Calculated properties

## ZnO:P (P63mc, [P] = 2.6×10²¹ cm⁻³, 6.25% of Zn sites), neutral dopant array, unrelaxed cell (undoped r2SCAN lattice), site symmetry m, SOC off
LAK on r²SCAN geometries results
remark: not checked against measurements
Fermi energy referenced to the CBM (RBA, dopant-free host, same electron density): 1.737 eV
Fermi-level density of states N(EF) for the same number of electrons in rigid host bands: 3.3e+21 per eV per cm³

## gallium(III) nitride, pair made of a B-on-Ga substitution and a P-on-N substitution, charge 0, Cs symmetry, local vibrational mode: the 2nd highest of 7
DFT (r2SCAN) results
remark: may lie within the host's longitudinal optical band
mode frequency (harmonic): 754 cm-1
harmonic wavenumber ν̃ after ¹¹B → ¹⁰B isotope substitution of the defect boron atom: 767 cm-1
ν̃_harm (¹⁴N → ¹⁵N at an N 1.65 Å from the defect B): 750 cm-1

## rhombohedral BaTiO3 (R3m), Mo on Ti's site
hybrid DFT (HSE06) results
dNN(Mo–O) at q = -1: 2.10 Å
off-centre displacement of the Mo atom at charge -1: 0.16 Å
dNN(Mo–O) at q = -2: 2.09 Å
off-centre displacement of the Mo atom at charge -2: 0.15 Å

## gas-phase elimination of N,N'-dimethylacetamidine from Rh(Me-amd)(CO)₂ + HBr, forming RhBr(CO)₂, HMe-amd: N,N'-dimethylacetamidine, Me-amd: N,N'-dimethylacetamidinate
collision-limit rate theory on PBE0-D3(BJ)//ωB97X-D3(BJ) results
remark: the same calculation in ωB97M-V missed its lab check on rates; no saddle was found, and the real rate may be far lower; the pair may be trapped as a complex
log10 rate constant (upper bound, cm3 molecule-1 s-1, 100 °C, high-P limit): -10.5
log10 rate constant (upper bound, cm3 molecule-1 s-1, 200 °C, high-P limit): -9.8
log10 rate constant (upper bound, cm3 molecule-1 s-1, 300 °C, high-P limit): -9.6
log10 rate constant (upper bound, cm3 molecule-1 s-1, 400 °C, high-P limit): -9.5

## amorphous indium zinc oxide with an atomic In:Zn ratio of 2:1, H atom (neighbours In at 1.92 Å (which has 5 O), In at 1.97 Å (5 O), In at 2.22 Å (5 O); nearest O at 2.66 and 2.71 Å) at interstitial H (charge -1; as H on metal; nearest metals In at 1.9 Å, In at 2.0 Å, In at 2.2 Å, In at 3.0 Å and Zn at 3.3 Å)
DFT (r2SCAN) results
remark: such values missed their lab check, which had only other elements; a learned potential made the glass; usually not the lowest form at this charge; includes a lasting rearrangement of the glass
²H NMR quadrupolar coupling parameter C_Q: 0.052 MHz
η (EFG): 0.45

## polar orthorhombic hafnia (Pca2₁), pair made of a C-on-O substitution and a H interstitial defect, charge +3, at a 3-fold site of O, C1 symmetry, local vibrational mode: the highest of 5, mainly a stretch of C-H
DFT (r2SCAN) results
remark: the neighbours' giving way would lower it by roughly 1%
ν_anh(0→1) of the uncoupled mode: 2900 cm-1
anharmonic v = 0 → 2 transition wavenumber: 5687 cm-1
anharmonic v = 0 → 1 transition wavenumber on deuteration (H → D): 2144 cm-1
anharmonic H/D frequency ratio: 1.353
relative anharmonic shift from the harmonic wavenumber: -3.9 %

## ZnInGaO4 (R3m), Fe on In's site, ordered model, charge +2, 3 unpaired electrons, no free-carrier scattering, 1e20 defects/cm³
HSE06 (partly with r²SCAN force constants) + T-matrix and Boltzmann transport results
remark: the same calculation in r2SCAN missed its lab check on dopants that give free carriers; leaves out scattering by the defect's spin or reorientation; the change in the bonds probably reaches beyond the atoms calculated; the real, disordered material conducts heat much less well
mean phonon-defect scattering rate at 3 THz (mass perturbation only): 11 ns⁻¹

## clean C54-TiSi₂(001), Cl atom (in Cl2MoO; bonded to Mo, and to Ti of the surface; Cl-Mo 2.41 Å, Cl-surface Ti 2.46 Å) of reacted MoOCl4 (split into Cl2Mo (on Si and Ti), O (on Si and Ti) and 2 × Cl (on Ti)), coverage 0.64 × 10¹⁴ cm⁻²
r²SCAN ΔSCF on r²SCAN+rVV10 geometries results
remark: its lab check passed, but had no case like this; the thin slab distorts; the surface is metastable, as it has a lower form; other products may be lower
binding energy of the Cl 2p3/2 photoemission line (zero at the Fermi level, calibrated using one measured line): 198.98 eV

## non-crystalline Ga₂O₃, Ga atom (bonded to 4 O at 1.77 to 1.95 Å), pristine, quenched model 7
r²SCAN with semicore states results
remark: such values missed their lab check; a learned potential made the glass; the sign means little, as η is near 1
⁷¹Ga quadrupolar coupling constant C_Q: 25.6 MHz

## H-terminated Si(111) (apart from the reaction site), band of the symmetric Si-H stretch of SiH2 bonded to two Si (one mode per cell) at the reacting site after the step Si2H6(g) → Si2H5* + H* (at two neighbouring top atoms (bare Si and bare Si)), computational cell 1.2 nm² in area
r²SCAN+rVV10 results
remark: the product may have lower forms
mean bond distance of the stretching bonds: 1.491 Å
longitudinal Cartesian force constant between the bonded atoms: 16.1 eV/Å²

## aluminum nitride, Na-on-Al substitution, total spin moment of 3 μB in the +1 charge state and 2 μB in the 0 charge state
DFT (r2SCAN) results
remark: the spin is unsure; such values missed their lab check
Franck–Condon energy EFC in final charge state +1, from the ground-state geometry of initial charge state 0: 0.44 eV
HR factor, q = +1, starting at the q = 0 geometry: 6.5
effective phonon frequency ħΩ for charge state +1 in the +1/0 configuration coordinate diagram: 52 meV
Franck–Condon energy EFC in final charge state 0, from the ground-state geometry of initial charge state +1: 0.41 eV
HR factor, q = 0, starting at the q = +1 geometry: 5.6
effective phonon frequency ħΩ for charge state 0 in the +1/0 configuration coordinate diagram: 55 meV

## hydrogenated amorphous silicon, with 10% H (modelled as H12Si108), reaction Si-H + NH3 → Si-NH2 + H2 of one molecule with one Si-H bond, at one 1.5 Å bond picked for a low transition state, with the attacked Si bonded to H at 1.50, Si at 2.35, Si at 2.36 and Si at 2.38 Å, and the leaving H to 1 Si
r²SCAN+rVV10 results
remark: a learned potential made the glass; other bonds change too; some cells of the glass have a lower form
ZPE correction to the energy of the reactant complex (relative to the isolated molecule and pristine glass): 0.12 eV

## *NH₃ + *F → *NH₂ + *HF on Rh(100)
rev-vdW-DF2 results
remark: this method missed its lab check; a lower minimum lies just before the saddle
activation energy relative to the separately adsorbed reactants: 0.63 eV

## lone Mo adatom on a coherently strained 2 ML Mo overlayer on Ru(0001)
r²SCAN+rVV10 results
remark: probably depends on the cell's size; the added element's arrangement is assumed
d_min(adatom–Mo) at the saddle point of the lowest-energy hopping path: 2.38 Å
height h at the TS of the most favorable hop, above the top atom of the clean surface: 1.80 Å
net atomic charge from Bader analysis at the saddle of the easiest hop: -0.01 e
unsigned Hirshfeld spin moment of the adatom in the transition state for the easiest hop: 0.00 Bohr magnetons

## amorphous Al₂O₃/amorphous InGaZn₄O₇ heterostructure, N on O's site with added H (charge +5; spin moment 1 μB; 1.1 Å into the amorphous InGaZn4O7 from the interface; nearest its centre are O at 0.9 Å, H at 1.3 Å and N at 1.3 Å) in a stack
PBEsol on HSE06 geometries results
remark: atoms' shifts narrowly missed their lab check; one small model of the interface; includes a wider rearrangement of the stack; atoms move off their sites
Zn 2p ΔBE due to the defect (initial state, single atom, r = 3.3 Å from the defect centre): 1.08 eV
O 1s ΔBE due to the defect (initial state, single atom, r = 3.3 Å from the defect centre): 0.76 eV
O 1s ΔBE due to the defect (initial state, single atom, r = 3.4 Å from the defect centre): 0.14 eV
Al 2p ΔBE due to the defect (initial state, single atom, r = 3.5 Å from the defect centre): 1.06 eV
Al 2p ΔBE due to the defect (initial state, single atom, r = 3.6 Å from the defect centre): 0.97 eV
Al 2p ΔBE due to the defect (initial state, single atom, r = 3.7 Å from the defect centre): 0.79 eV

## AlH₂I(ads) on NiAl(100) with Al termination
r²SCAN+rVV10//rev-vdW-DF2 results
remark: the same calculation in rev-vdW-DF2 missed its lab check
adsorption energy (negative values indicate binding): -3.17 eV
formation energy relative to Al(s), HI(g) and H₂(g): -3.16 eV

## a-InGaZnO (In:Ga:Zn = 3:1:1), In atom (bonded to 5 O; 3.04 Å from the defect) at interstitial H (charge +1; as a hydroxyl; nearest metals In at 2.6 Å, Ga at 2.7 Å, In at 2.7 Å, In at 2.8 Å and In at 2.8 Å)
LAK on r²SCAN geometries results
remark: such values missed their lab check, which had only other elements; a learned potential made the glass
¹¹⁵In nuclear quadrupole coupling constant (C_Q): 167 MHz

## gaseous AlBr, name: aluminium monobromide
binary-encounter-Bethe (BEB) theory on Hartree-Fock orbitals with an ωB97M-V threshold results
remark: this method missed its lab check
peak total electron-impact ionisation cross-section: 7.84 Å²

## zirconium diboride (P6/mmm), Ga hopping between interstitial positions
RPBE on r²SCAN geometries results
remark: not checked against measurements; may not be converged with the cell's size; a lower path may be missing
formation energy of the highest transition state for Ga migration, referenced to bulk Ga: 12.39 eV

## amorphous ZrO2 between TiN(001) electrodes with 5.2 more O per nm², O atom (bonded to 2 Zr at 1.96 to 2.11 Å with an angle of 120°; 1.4 Å from the defect's centre; 4.3 Å into the amorphous ZrO2 from the electrode's outer plane) at an O vacancy (4.1 Å into the amorphous ZrO2 from the electrode's outer plane) in a stack
PBEsol ΔSCF on r²SCAN geometries results
remark: atoms' shifts narrowly missed their lab check; one small model of the interface; includes a wider rearrangement of the stack; atoms move off their sites; a lower structure may be missing
defect-induced shift in the O 1s binding energy of the same atom: 0.34 eV
initial-state contribution to the O 1s core-level shift relative to the same atom without the defect: 0.45 eV
final-state relaxation contribution to the O 1s BE shift vs. the same atom with no defect: -0.11 eV

## CHC adsorbate on the CoAl(110) slab with mixed Al–Co termination and a pre-existing O adlayer of 6.6 atoms/nm², slab area 0.91 × 10⁻¹⁴ cm² per cell
rev-vdW-DF2 results
remark: this method missed its lab check on clean surfaces
reaction energy of formation from gaseous CH₄ and gaseous H₂: 2.34 eV
change in E_ads with respect to the pristine surface (positive = less strongly bound): -0.09 eV

## tetragonal STO, Mo-on-Ti substitution, charge +2, atom: O with 1 Mo at 1.90 Å, 1 Ti at 2.08 Å and 4 Sr at 2.71 to 2.92 Å, 1.9 Å from the defect
PBEsol ΔSCF on r²SCAN geometries results
remark: such values missed their lab check
oxygen 1s core-electron binding energy minus its value at the same site in the defect-free lattice: 0.47 eV
O 1s core-level shift with respect to the site-averaged pristine bulk value: 0.47 eV

## gaseous i-C3F7OCH3, name: heptafluoroisopropyl methyl ether
binary-encounter-Bethe (BEB) theory on G0W0 levels//ωB97X-D3(BJ) results
remark: not checked against measurements
electron ionization (EI) cross-section peak energy: 112 eV

## m-zirconium dioxide, pair made of a Cl-on-O substitution and a La-on-Zr substitution, charge +1, spin 1/2, on the O site with 3 Zr at a mean 2.09 Å, about C1 symmetry, nucleus: Zr with 6 O at 2.03 to 2.32 Å and 1 Cl at 2.49 Å, 2.32 Å from the atom with the most spin
r²SCAN on HSE06 geometries results
remark: this charge is never the stable one
quadrupolar coupling constant of ⁹¹Zr: 61.3 MHz
N↑ − N↓ in the atom's Voronoi cell: -0.008 electrons